Computed values

formula, space group, system, method, result
NiAl, #221, "kink in the [1-11]-oriented step on the (110) surface, (10 7 -2) vicinal, no reconstruction, kink separation 11.6 Å, terrace width 8.5 Å, kink type with Δn(Al) = +0.5 vs. bulk and terraces, averaged over Ni sites with CN = 12 at a 2.98 Å cutoff", DFT (PBEsol), z − z_bulk (z along the outward normal of the vicinal surface) 0.03 Å; average bond length change relative to bulk 0.1 %; centre of the occupied d band (εd − EF) -2.17 eV
FePd, P4/mmm, "(001) surface, L10 structure, 18.6 Å slab, relaxed in the 1×1 cell, cut between atomic planes 1.86 Å apart, with Fe outermost on one side and Pd on the other, on the side cut with Pd outermost, for the Fe atom 1.78 Å below the outermost atom", DFT (PBEsol), atomic displacement along the outward surface normal from the bulk-truncated position 0.01 Å; in-plane shift Δr∥ from the bulk lattice site 0.00 Å; Bader effective charge Q 0.53 e; minimum Fe-Pd distance 2.594 Å; site-resolved magnetic moment 2.94 Bohr magnetons